Compound, Symmetry, Functional, Largest local d moment surviving at long times in the paramagnet [μ_B], Maximum short-time (τ = 0) d-shell moment [μ_B]
CuZrF6, P-3, PBEsol+DMFT, 0.961, 0.981